With GFN1-xTB (tight binding), we obtain for Co2Ni2GeSi3 [Pm] (+1.6% biaxial strain in the (001) plane) a strain-induced change in total energy of 4.289 meV/atom and an average of the two in-plane principal stresses (tension taken as positive) of 2.721 GPa.

Calculations on Sc3PbC [Pm-3m] (+0.75% biaxial strain in the (001) plane) with PET-MAD-S 1.6 (machine-learned potential) yield a strain-induced change in total energy of 1.483 meV/atom and an average of the two in-plane principal stresses (tension taken as positive) of 1.615 GPa.

With DFT-PBE, we obtain for the lithium tin fluoride Li$_2$SnF$_6$ [#162] (uniaxial [11$\bar{2}$0] strain of +0.5%) a strain-induced change in total energy of 0.057 meV/atom and a stress along the uniaxial loading direction (positive for tension) of 0.360 GPa.

With PET-OMAD-S (machine-learned potential), we obtain for ε-TaN [#189] (+3% biaxial strain parallel to (0001)) a strain-induced change in total energy of 37.80 meV/atom and an average of the two in-plane principal stresses (tension taken as positive) of 17.19 GPa.

With rigid-ion Morse (force field), we obtain for MgZnO2 [P3m1] (-2% biaxial strain in the (10-10) plane) a strain-induced change in total energy of 3.770 meV/atom and an average of the two in-plane principal stresses (tension taken as positive) of -2.491 GPa.

With CHGNet 0.3.0 (machine-learned potential), we obtain for V$_2$CN [#164] (uniaxial [0001] strain of -2%) a strain-induced change in total energy of 4.674 meV/atom and a stress along the uniaxial loading direction (positive for tension) of -7.739 GPa.

With PET-MAD-S 1.6 (machine-learned potential), we obtain for Sn$_5$Ge$_2$Si$_3$ [#160] (+3% strain along the [0001] axis, no transverse cell relaxation) a strain-induced change in total energy of 8.072 meV/atom and a stress along the uniaxial loading direction (positive for tension) of 2.955 GPa.

With DFT-PBEsol, we obtain for cubic perovskite KNbO$_3$ (+0.75% biaxial strain parallel to (001)) a strain-induced change in total energy of 1.821 meV/atom and an average of the two in-plane principal stresses (tension taken as positive) of 3.360 GPa.

With DFT-PBE, we obtain for a sheet of GaS (+3% biaxial strain in its plane) a strain-induced change in total energy of 14.08 meV/atom and an average in-plane stress (tensile positive) of 2.631 N/m.

Calculations on HfNi$_6$Ge$_3$Si$_3$ [#187] (-1.5% biaxial strain parallel to (0001)) with PET-MAD-S 1.6 (machine-learned potential) yield a strain-induced change in total energy of 5.560 meV/atom and an average of the two in-plane principal stresses (tension taken as positive) of -4.906 GPa.

Calculations on GeSi$_3$ [#115] ((100) in-plane biaxial strain of +3%, no out-of-plane cell relaxation) with MACE-MPA-0 (machine-learned potential) yield a strain-induced change in total energy of 21.38 meV/atom and an average of the two in-plane principal stresses (tension taken as positive) of 5.082 GPa.

Calculations on Ga2TeSe [R-3m] (+1% biaxial strain in the (11-20) plane) with PET-OMat-S (machine-learned potential) yield a strain-induced change in total energy of 0.916 meV/atom and an average of the two in-plane principal stresses (tension taken as positive) of 0.612 GPa.

With MACE-MPA-0+D3(BJ) (machine-learned potential), we obtain for Ba2SrTi3O9 [Cmmm] (-3.6% uniaxial strain along [010], other dimensions held) a strain-induced change in total energy of 18.30 meV/atom and a stress along the uniaxial loading direction (positive for tension) of -13.42 GPa.

With DFT-PBEsol, we obtain for CsBrF [#139] (-1.5% biaxial strain parallel to (001)) a strain-induced change in total energy of 1.929 meV/atom and an average of the two in-plane principal stresses (tension taken as positive) of -0.571 GPa.

With MACE-MPA-0 (machine-learned potential), we obtain for the gallium aluminum arsenide Ga$_2$AlAs$_3$ [#8] (uniaxial [100] strain of -1%) a strain-induced change in total energy of 0.702 meV/atom and a stress along the uniaxial loading direction (positive for tension) of -0.953 GPa.

Calculations on a two-dimensional structure of tungsten selenide WSe$_2$ (+2.4% equibiaxial in-plane strain) with PET-OMAD-S+D3(BJ) (machine-learned potential) yield a strain-induced change in total energy of 14.81 meV/atom and an average in-plane stress (tensile positive) of 2.997 N/m.